Calculated properties

Tl$_{2}$PdF$_{3}$Cl [No. 38] by WC -> elastic Debye temperature 145.4 K